Ga3Al2P3Sb2 (Imm2), (100) surface, 8.1 Å film by HISS → ionisation energy 5.83 eV
SnZnSSe (P3m1), sheet, 2 layers by HSE06 → calculated direct band gap 2.073 eV, hole effective mass (harmonic mean over directions) 2.109 mₑ
MgScZr (P4/nmm), neutral interstitial O atom, 24-atom simulation cell, with respect to the elemental phases by r²SCAN → defect formation energy -5.89 eV
Bi3In4LaO12 (Pm) by r²SCAN → average volume per atom 13.9 A^3/atom
Ir2Rh (Immm) by HSE06 → density of electronic states g(E) within roughly 0.2 eV on either side of the Fermi level 0.725 states/eV per atom, average v_F 6.782 10⁵ m/s
Al5Co2Ir4Ni2Sc3 (Pm) by HSE06 → density of electronic states g(E) within roughly 0.4 eV on either side of the Fermi level 0.233 states/eV per atom, degree of spin polarisation around E_F 31.76 %, maximum atom-resolved spin moment 1.616 μ_B
N2SSeTeY4 (Cm) by PBEsol → E_onset (α = 10 μm⁻¹) 2.420 eV, R at 589 nm 28.50 %, 589 nm refractive index 3.280, extinction coefficient at 589 nm 0.176, 193 nm refractive index 2.028, extinction coefficient at 193 nm 1.883
AgCuO2 (P21/c), (010) face, slab thickness = 6.5 Å by HSE06 → CBM depth below vacuum 5.20 eV
Co5Ga4Ge (P4/mmm), (101) face, slab thickness = 11.1 Å by PBEsol → density of electronic states g(E) within roughly 0.2 eV on either side of the Fermi level 0.668 states/eV per atom, degree of spin polarisation around E_F -5.18 %, maximum atom-resolved spin moment 1.264 μ_B
Ta4W3 (R-3m), substitutional Zr on the Ta site (next to 4 Ta and 4 W), 1-in-16 replacement by HSE06 → density of electronic states g(E) within roughly 0.4 eV on either side of the Fermi level 0.715 states/eV per atom
HfZr3O (R-3m), N substituting for O, 1 in 7 by HSE06 → density of electronic states g(E) within roughly 0.4 eV on either side of the Fermi level 0.595 states/eV per atom
GeSi3 (P31m), neutral Ge vacancy (site 2 of 2), 72 atoms per supercell by r²SCAN → mean radial shift ⟨Δr⟩ of the defect's first neighbours (negative if inward) -0.150 angstrom, largest displacement of a host atom 0.159 angstrom